Calculated properties

Formula; Symmetry; Case; Functional; Result
Ge9Si; #160; +1.5% isotropic strain within the (10-10) plane; Tersoff (force field); atomic volume 22.9 Å³/atom
ScYAlN3; #156; -; PBEsol; "D_calc 3.975 g/cc; ⟨d_NN⟩ 2.026 angstrom; unit cell dimension a 3.398 angstrom; length of lattice vector c 8.475 angstrom; average nearest-neighbor distance at the 4-coordinate Y site 2.201 angstrom"